Within PBE0-D3(BJ)//ωB97X-D3(BJ), gaseous SiMe2(NEtMe) (name: (ethylmethylamido)dimethylsilicon) (remark: not checked against measurements) is found to have a first vertical ionization energy of 6.38 eV, an ionization energy (adiabatic) of 5.42 eV, a vertical first electron affinity of 0.09 eV, an adiabatic electron affinity of 0.72 eV and an anion VDE of 1.47 eV.
Within DFT (r2SCAN), Ga_In-O_i in bixbyite In2O3 (defect charge 0, In site with CN = 6, host d(In–O) = 2.13–2.23 Å) (remark: such values missed their lab check) is found to have a ΔEB(O 1s) w.r.t. perfect bulk (initial-state approx., 1 atom, 2.9 Å from defect center) of 0.18 eV, a ΔEB(O 1s) w.r.t. perfect bulk (initial-state approx., 1 atom, 3.4 Å from defect center) of -0.07 eV, an initial-state O 1s ΔBE referenced to the defect-free host (1 atom, distance to defect center 3.7 Å, algebraic minimum over 2 nonequivalent sites at that distance) of -0.08 eV, an O 1s BE shift vs. defect-free bulk in the initial-state approximation (single atom 3.7 Å from the defect centre, higher-valued of 2 environments at this distance) of 0.00 eV and a ΔEB(O 1s) w.r.t. perfect bulk (initial-state approx., 1 atom, 5.3 Å from defect center) of 0.13 eV.
Within PBEsol (partly with r2SCAN force constants) + T-matrix and Boltzmann transport, interstitial Zn in zinc-blende GeSi [F-43m] (ordered model, neutral) (remark: the same calculation in r2SCAN missed its lab check; from a small supercell, whose images affect the defect strongly; the real, disordered material conducts heat much less well) is found to have a n_defect for a 10% reduction in κL at 300 K of 3.1e+18 cm^-3 and a n_defect for a 50% reduction in κL at 300 K of 6.3e+19 cm^-3.
Within scalar-relativistic ωB97M-V, a pair of neutral Fe and Xe atoms in vacuum (lowest-lying state found, classical elastic scattering, repulsive part of the interaction, vs. relative kinetic energy) (remark: not checked against measurements) is found to have a diffusion cross-section Q⁽¹⁾ at E = 100 eV of 4.53 Å², a diffusion cross-section Q⁽¹⁾ at E = 300 eV of 2.81 Å², a diffusion cross-section Q⁽¹⁾ at E = 1000 eV of 1.52 Å² and a diffusion cross-section Q⁽¹⁾ at E = 3000 eV of 0.799 Å².
Within DFT (r2SCAN), Co at the coincidence interface of Mo(001) with TiN(001) (substituting for Mo 3.1 Å from the interface plane, one solute atom per 0.79 nm², matched at 8:9 surface cells, rotated by 45°, TiN strained by -0.7% and -0.7%) (remark: not checked against measurements; an idealized interface, with no sites tried inside the TiN) is found to have an E_seg relative to a substitutional site in bulk Mo (negative if bound) of -0.62 eV.
Within DFT (PBEsol), intergranular diffusion of S along the Σ5 (310)[001] symmetrical tilt boundary in fcc Ag (remark: the same calculation in r2SCAN missed its lab check) is found to have a substitutional S energy relative to the most stable S site there of 0.00 eV, an excess energy of the S_Ag–V_Ag defect complex over the most favorable S state there of 0.52 eV and a S interstitial(cy) energy relative to the S ground-state configuration there of 0.11 eV.
a single C adatom on one-layer MoS2 was studied in r2SCAN+rVV10 (remark: this method missed its lab check on barriers; the adatom is metastable, as it's lower once it enters or rearranges the surface; it may sink or react before it hops; a lower route may have been missed; assumes that the spin changes freely along the path), where its ΔE_hop, easy direction equals 0.927 eV.
An O atom (bonded to 3 In and 1 Zn; 3.23 Å from the defect) at an O vacancy (charge +2; the missing O was bonded to 1 In, 2 Ga and 1 Zn; nearest metals Ga at 2.1 Å, Ga at 2.2 Å, In at 2.7 Å, Ga at 3.0 Å and Zn at 3.1 Å) in amorphous mixed oxide of indium, gallium and zinc in the atomic proportions 2:1:1 was studied in HSE06 on r2SCAN geometries (remark: such values missed their lab check; a learned potential made the glass; includes a lasting rearrangement of the glass), where its ¹⁷O quadrupolar coupling constant C_Q equals 4.96 MHz.
Al_Si-O_i in beta-N4Si3 (charge +1, spin 1, about C1 symmetry, nucleus: Al with 4 N at 1.79 to 1.95 Å and 1 O at 1.92 Å, part of the defect, 1.88 Å from the atom with the most spin) was studied in PBEsol on HSE06 geometries, where its e²qQ/h of ²⁷Al equals 13.4 MHz and its local spin population from Voronoi analysis equals -0.002 electrons.
Within ωB97M-V//ωB97X-D3(BJ), the gas-phase abstraction Co(tmeda)Cl2 + SiH3 → Co(tmeda)Cl + SiH3Cl (tmeda: tetramethylethylenediamine) is found to have an Eckart tunnelling factor κ at 100 °C for the highest TS of 1, an Eckart tunnelling factor κ at 200 °C for the highest TS of 1, an Eckart tunnelling factor κ at 300 °C for the highest TS of 1 and an Eckart tunnelling factor κ at 400 °C for the highest TS of 1.
the reaction Mo((CH3)3CN)2(N(CH3)2)2* → Mo((CH3)3CN)2(CH3NCH2)(N(CH3)2)* + H* on Mo(110) precovered with 2.3 (CH3)3CN per nm² (surface cell area 1.75 nm²) was studied in RPBE//rev-vdW-DF2, where its transition-state energy relative to the gas-phase reactant equals 4.64 eV and its ΔEa,app (covered − clean), with gas-phase reference states equals 4.59 eV.
The point defect P_O in monoclinic HfO2 [P21/c] (O site, CN = 3 (Hf), d_avg = 2.08 Å, M = 0 μB (q = +3), 1 μB (q = +2), metastable at q = +3) was studied in HISS (remark: it has rearranged away from the named sites; one charge is never the lowest (negative U); one vibration describes it poorly; such barriers missed their lab check, and real ones can be far lower), where its classical barrier for electron capture at charge state +3 (configuration-coordinate diagram) equals 1.20 eV and its activation barrier for capture of an electron at charge +3, Marcus model equals 0.10 eV.
Within HSE06-D3//r2SCAN+rVV10, OH on fluorinated α-Al2O3(0001) with 15.3 bridging F/nm² (molecularly adsorbed at 0.73 per nm²) (remark: not checked against measurements) is found to have an E_slab+ads − E_slab − E_ads,free of -0.12 eV.
Ge on Se's site in zinc-blende ZnSe [F-43m] (with the pure elements as reservoirs) was studied in hybrid DFT (HSE06) (remark: not checked against measurements), where its ΔEf(q = -2) with the Fermi energy at the VBM equals 7.64 eV.
an Al_Hf–V_O pair at the 180° domain wall lying in the (010) plane of the polar o-phase (Pca2₁) of Hf0.5Zr0.5O2 (X2^- mode changes sign across the DW, polar layers unshifted (locally Pbca), [001] layered cation ordering, q = +1, pair at (0, 0, 0) and (0.25, -0.25, 0.25) in the nonpolar reference cell, O_3c site, 1 pair/53 Å² of DW, DW motion by O shifts across the cation plane) was studied in r2SCAN+rVV10 (remark: not checked against measurements; a lower path may be missing; uncorrected for its images' field, which can attract the wall), where its barrier to the wall stepping through the defect in the more favourable direction equals 0.804 eV, its domain-wall step barrier through the defect, harder direction equals 0.965 eV, its Ea for domain-wall motion past the defect (overall, easy direction) equals 1.026 eV and its maximum cumulative energy rise as the domain wall passes the defect, harder direction equals 1.027 eV.
Within DFT (PBEsol), polar orthorhombic (Pca21) HfO2 with Nd on 18.8% of the cation sites and compensating vacancies on 4.69% of the O sites (stress-free, one quasi-random Hf26Nd6O61 cell, single domain, axis 1 the long one and 3 along the polarization as counted from fluorite) (remark: not checked against measurements; the polar phase is strongly distorted) is found to have a d33 of -1.5 pm/V, a d31 of -1.6 pm/V, a d32 of -0.5 pm/V, a d15 of 1.9 pm/V, a d24 of 6.0 pm/V and an effective thin-film piezoelectric constant d33,f, clamped in plane, along c of -2.25 pm/V.
the gas-phase reaction Cu(dmap)2 → Cu(dmap) + dmap (dmap: 1-dimethylamino-2-propoxide) was studied in RPBE//PBE0-D3(BJ) (remark: not checked against measurements), where its enthalpy of reaction at 298 K equals 244.9 kJ/mol.
Within PBEsol (partly with r2SCAN force constants) + T-matrix and Boltzmann transport, In on C's site in 3C-SiC [F-43m] (charge +2, 3 unpaired electrons, no free-carrier scattering, 1e20 defects/cm³) (remark: the same calculation in r2SCAN missed its lab check on dopants that give free carriers; the defect's scattering is probably a little low; leaves out scattering by the defect's spin or reorientation; may not be converged in the phonon mesh; from a small supercell, whose images affect the defect strongly) is found to have a suppression of the phonon thermal conductivity at 300 K of 65 % and a defect-induced thermal resistivity at 300 K of 3.9 m K/kW.
an O vacancy with added H near the interface of amorphous SiO2 on amorphous InGaZnO4 (model 2) (1.8 Å into the amorphous SiO2 from interface 2) was studied in hybrid DFT (HSE06) (remark: one site in one model; the passivant doesn't stay bonded at the defect; its depth differs with its charge; not checked against measurements), where its passivation reaction energy at the midgap Fermi level of amorphous InGaZnO4, chemical potential set by H2 molecules (negative if exothermic) equals -1.21 eV.
Within ωB97M-V/C-PCM//B3LYP-D4, Ti-O bond breaking by H2O in the water-solvated TiF3-OTi(OH)3 cluster model of TiO2 (+3 explicit H2O, pure H2O, hydrolysis) (remark: this method missed its lab check; the metal has fewer neighbors than in many solids, so may react far more easily than its film; the metal may hold too few waters; ωB97M-V's barriers on metals are below measured ones; forms with a further bridge, which can be much lower, were left out) is found to have a Gibbs free energy barrier at 25 °C (largest rise from the reactants or any preceding minimum) of 63.9 kJ/mol and a log10 of the reaction rate per bond in 1/s from the Eyring equation for pure water at 25 °C of 1.6.
Within r2SCAN+rVV10//rev-vdW-DF2, HCHO adspecies on the Al termination of Al3Ti(110) (remark: the same calculation in rev-vdW-DF2 missed its lab check on binding energies) is found to have a harmonic free energy of adsorption at 10 Pa and 200 °C of -0.38 eV, a harmonic free energy of adsorption at 10 Pa and 300 °C of -0.12 eV and a harmonic free energy of adsorption at 10 Pa and 400 °C of 0.14 eV.
Within a collision-limit estimate on ωB97M-V//PBE0-D3(BJ), the gas-phase reaction RuBr → Ru + Br (remark: not checked against measurements; spin-orbit coupling is treated only roughly) is found to have an upper limit of log10 k∞ (k∞ in s⁻¹) at 200 °C of -19.7, an upper limit of log10 k∞ (k∞ in s⁻¹) at 300 °C of -13.7 and an upper limit of log10 k∞ (k∞ in s⁻¹) at 400 °C of -9.5.
An O atom (bonded to 1 In, 1 Ga and 1 Zn; 3.48 Å from the defect) at interstitial H (charge +1; as a hydroxyl; nearest metals Zn at 2.5 Å, Zn at 2.6 Å, In at 2.7 Å, In at 3.0 Å and Zn at 3.3 Å) in amorphous mixed oxide of indium, gallium and zinc in the atomic proportions 5:1:6 was studied in LAK on r2SCAN geometries (remark: such values missed their lab check; a learned potential made the glass), where its ¹⁷O quadrupolar coupling constant C_Q equals 3.44 MHz.
Within DFT (r2SCAN), an O atom (bonded to 3 In and 1 Zn at 2.06 to 2.20 Å) in low-density a-InGaZnO4 (ρ = 5.53 g/cm³) (pristine structure from quench run 8) (remark: such values missed their lab check; a learned potential made the glass) is found to have a ¹⁷O quadrupolar coupling constant C_Q of -2.05 MHz and an asymmetry ηQ of the quadrupole coupling tensor of 0.45.
Within r2SCAN on HSE06 geometries, the point defect Ta_Si in diamond cubic Si [Fd-3m] (charge -1, spin 1, about Td symmetry, nucleus: Si with 4 Si at 2.35 to 2.36 Å, 7.72 Å from the atom with the most spin, mean of 12 alike) (remark: the isotropic part lacks core polarization) is found to have a ²⁹Si isotropic hyperfine coupling constant of -1.67 MHz and an axial component b of the ²⁹Si hyperfine tensor (A∥ = a + 2b) of 0.08 MHz.
Within ωB97M-V//PBE0-D3(BJ), gaseous PbBr2 is found to have a ground-state spin multiplicity of 1.
Within rev-vdW-DF2, the reaction SiCH3* + H* → CH4* + Si* on Si-terminated tetragonal MoSi2(112) precovered with 14.5 O per nm² (1.24 nm² cell) (remark: not checked against measurements; the surface itself rearranges; the layer rearranges into a higher form than its reference, and a lower one may exist; the layer has a lower arrangement that the search missed; may include a further rebuilding of the surface; the products may have a lower form, or attract) is found to have a reaction energy with each species adsorbed separately of 1.11 eV.
Within CCSD(T)//ωB97X-D3(BJ), the gas-phase dissociative ionization e⁻ + RuO2H2 → RuO2H + H⁺ + 2 e⁻ (remark: not checked against measurements; some of this molecule's thresholds have a large triples correction) is found to have a thermochemical reaction threshold ΔE(0 K) of 16.63 eV.
Within DFT-LDA, tetragonal (P42/nmc) ZrO2 doped with Nb on 12.5% of the cation sites and charge-compensating vacancies on 3.12% of the cation sites (cell and ions relaxed to zero stress, single Zr27Nb4O64 SQS cell) (remark: the same calculation in r2SCAN+rVV10 missed its lab check) is found to have an energy relative to the polar orthorhombic Pca2_1 phase of 8.2 meV per formula unit.
Within r2SCAN+rVV10, AbA/CaC/AbA/BcB-stacked 4-layer MoSe2 (sites labeled bottom to top, uppercase for anions and lowercase for cations) is found to have a lattice constant (fixed at the monolayer value) of 3.302 angstrom, a dipole potential step (upper vacuum relative to lower vacuum) of -49.6 mV and an out-of-plane polarization P_2D (positive upward) of -0.439 pC/m.
Within DFT (r2SCAN), V_O containing one H in amorphous In_1Ga_4Zn_1O_x (charge state +1, H bonded to Zn (1.62 Å) and Ga (1.68 Å), closest O 2.56 Å away from H) (remark: a learned potential made the glass; this method's wavenumbers just missed their lab check) is found to have an ω_max of H (harmonic) of 1927 cm⁻¹ and a H Bader charge of -0.44 e.
The reaction SiMe2(NMe2)2 → C6H17N2Si* + H* (by C-H scission; SiMe2(NMe2)2 = bis(dimethylamino)dimethylsilane) on bare (110) face of tungsten (1.13 nm² supercell, gas pressure 10 Pa) was studied in transition-state theory on optB88-vdW//r2SCAN+rVV10 (remark: r2SCAN+rVV10 missed its lab check on sticking probabilities; with estimated vibrations), where its activation energy of the reaction from the adsorbed state, from the local Arrhenius slope at 250 °C equals 0.23 eV, its log10 k_fwd (k_fwd in s⁻¹, adsorbed reactant) at 250 °C equals 10.2, its common logarithm of the rate coefficient for the reverse process (per second) at 250 °C equals 5.6 and its log10 of the reaction probability at 250 °C equals 0.0.